Calculated properties

monoclinic LaYPd in P2_1/c, No. 14 was studied in r²SCAN, where its imaginary part of the dielectric constant due to interband transitions at 3 eV equals 7.7 and its imaginary part of the dielectric constant due to interband transitions at 5 eV equals 5.9.
tetragonal Cu5In in P4/mmm, No. 123 was studied in r²SCAN, where its imaginary part of the dielectric constant due to interband transitions at 3 eV equals 9.4 and its imaginary part of the dielectric constant due to interband transitions at 5 eV equals 7.3.
Within r²SCAN, orthorhombic Sc2IrCuIn4 in Amm2, No. 38 is found to have an imaginary part of the dielectric constant due to interband transitions at 0.5 eV of 51, an imaginary part of the dielectric constant due to interband transitions at 0.75 eV of 45, an imaginary part of the dielectric constant due to interband transitions at 1 eV of 33, an imaginary part of the dielectric constant due to interband transitions at 1.25 eV of 26, an imaginary part of the dielectric constant due to interband transitions at 1.5 eV of 25 and an imaginary part of the dielectric constant due to interband transitions at 2 eV of 17.
monoclinic Ba4Rh3C5 in C2/m, No. 12 was studied in r²SCAN, where its imaginary part of the dielectric constant due to interband transitions at 0.5 eV equals 26, its imaginary part of the dielectric constant due to interband transitions at 0.75 eV equals 18, its imaginary part of the dielectric constant due to interband transitions at 1 eV equals 8.4, its imaginary part of the dielectric constant due to interband transitions at 1.25 eV equals 8.4, its imaginary part of the dielectric constant due to interband transitions at 1.5 eV equals 7.3 and its imaginary part of the dielectric constant due to interband transitions at 2 eV equals 7.9.
Within r²SCAN, TiRh5Zn4 in P4/mmm is found to have an imaginary part of the dielectric constant due to interband transitions at 3 eV of 17 and an imaginary part of the dielectric constant due to interband transitions at 5 eV of 7.8.
Within r²SCAN, monoclinic Ca2Mg3Au2In in Cm, No. 8 is found to have an imaginary part of the dielectric constant due to interband transitions at 0.5 eV of 84, an imaginary part of the dielectric constant due to interband transitions at 0.75 eV of 49, an imaginary part of the dielectric constant due to interband transitions at 1 eV of 37, an imaginary part of the dielectric constant due to interband transitions at 1.25 eV of 23, an imaginary part of the dielectric constant due to interband transitions at 1.5 eV of 16 and an imaginary part of the dielectric constant due to interband transitions at 2 eV of 17.
monoclinic La4Bi3N2 in C2/m, No. 12 was studied in r2SCAN+rVV10, where its imaginary part of the dielectric constant due to interband transitions at 0.5 eV equals 14, its imaginary part of the dielectric constant due to interband transitions at 0.75 eV equals 8.4, its imaginary part of the dielectric constant due to interband transitions at 1 eV equals 7.8, its imaginary part of the dielectric constant due to interband transitions at 1.25 eV equals 8.6, its imaginary part of the dielectric constant due to interband transitions at 1.5 eV equals 6.9 and its imaginary part of the dielectric constant due to interband transitions at 2 eV equals 7.4.
Within r²SCAN, tetragonal SrY2Au2 in P4/mbm, No. 127 is found to have an imaginary part of the dielectric constant due to interband transitions at 3 eV of 4.8 and an imaginary part of the dielectric constant due to interband transitions at 5 eV of 7.3.